Calculated properties

* KGd(CO₃)₂ [R-3], (0001) surface plane: r2SCAN meta-GGA (remark: may be polar) surface energy 0.8 J m⁻²